Calculated properties

Crystal	Space group	System	Theory	Computed smallest direct gap [eV]
AlB5N6	R3	pressure: 4 GPa	HSE06@PBE	7.038